We ran PBEsol on HSE06 geometries on Ga on Si's site next to interstitial Cr in diamond cubic Si (Fd-3m) (charge 0, spin 5/2, about C3v symmetry, nucleus: Cr with 9 Si at 2.50 to 2.76 Å and 1 Ga at 2.51 Å, part of the defect and with the most spin) (remark: not checked against measurements) and found that its quadrupole coupling eQVzz/h of ⁵³Cr is 2.20 MHz.